Calculated properties

1. amorphous SiO2 with 4.1 OH per nm², RuO4 adsorbed on a full inhibitor layer of butylphosphonic acid (bound by BuPO3H2 + OH* → PC4H10O3* + H2O; 3.4 per nm²), less one molecule per cell,, 1.45 nm² cell: r2SCAN+rVV10 (remark: one patch of a glass that a learned potential made; the slab has a lower form) shortest adsorbate–surface Ru–O distance (Ru of the adsorbate, O of the surface) 3.29 angstrom, z(Ru, precursor) − z(top heavy atom, undisturbed layer) -4.6 angstrom, net QTAIM (Bader) charge of the adsorbed species -0.05 e